Computed values

bare W(110) slab, reaction Mo(C6H6)2 → C12H11Mo* + H* (by C-H scission) at a full inhibitor layer of butanethiol (bound by BuSH → C4H9* + S* + ½ H2; 2.7 per nm²), less one molecule per cell,, 1.48 nm² surface unit cell by optB88-vdW//r²SCAN+rVV10 (remark: not checked against measurements; a higher saddle may lie on the way; a spectator ligand has slipped on or left its metal; a structure isn't fully relaxed; an unconfirmed saddle; the inhibitors move aside, over an unknown barrier) -> transition-state energy (relative to the separated reactants) -1.96 eV, shift of the transition-state energy by the inhibitor (inhibited less uninhibited surface, each at its best site) 0.90 eV
a-SiO2 slab with 4.1 surface OH per nm², reaction O-H* + WF6 → O-WF5* + HF at a full inhibitor layer of acetic acid (bound by AcOH + OH* → C2H3O2* + H2O; 3.4 per nm²), 1.45 nm² surface unit cell by rev-vdW-DF2//r²SCAN+rVV10 (remark: not checked against measurements; one patch of a glass that a learned potential made; the slab has a lower form) -> transition-state energy (relative to the separated reactants) 1.64 eV, activation barrier (from the adsorbed state) 1.96 eV, shift of the transition-state energy by the inhibitor (inhibited less uninhibited surface, each at its best site) 1.44 eV, reaction energy (from the separated reactants to the adsorbed products) 0.79 eV, reaction energy (from the separated reactants to the separated products) 0.98 eV
a-Si3N4 slab terminated by NH2 (4.3 nm⁻²) and NH (4.3 nm⁻²), reaction N-[C6H12BO2]* + MoCl5 → N-MoCl4* + [C6H12BO2]Cl at a full inhibitor layer of pinacolborane (bound by HBpin + H* → BC6H12O2* + H2; 1.7 per nm²), 1.16 nm² surface unit cell by rev-vdW-DF2//r²SCAN+rVV10 (remark: not checked against measurements; its edge-sharing tetrahedra may be unusually reactive; one patch of a glass that a learned potential made; the slab has a lower form) -> transition-state energy (relative to the separated reactants) 1.41 eV, activation barrier (from the adsorbed state) 2.18 eV, reaction energy (from the separated reactants to the adsorbed products) -0.15 eV, reaction energy (from the separated reactants to the separated products) 0.05 eV
a-HfO2 slab with 6.7 surface OH per nm², reaction Ru(tmm)(CO)3 → Ru(tmm)(CO)2* + CO (Ru(tmm)(CO)3 = tricarbonyl(trimethylenemethane)ruthenium) at a full inhibitor layer of bis(dimethylamino)dimethylsilane (bound by SiMe2(NMe2)2 + H* → SiC4H12N* + C2H7N; 1.7 per nm²), 1.19 nm² surface unit cell by optB88-vdW//r²SCAN+rVV10 (remark: not checked against measurements; one patch of a glass that a learned potential made) -> transition-state energy (relative to the separated reactants) 1.26 eV, activation barrier (from the adsorbed state) 1.96 eV, shift of the transition-state energy by the inhibitor (inhibited less uninhibited surface, each at its best site) 0.69 eV, reaction energy (from the separated reactants to the adsorbed products) 1.19 eV, reaction energy (from the separated reactants to the separated products) 1.39 eV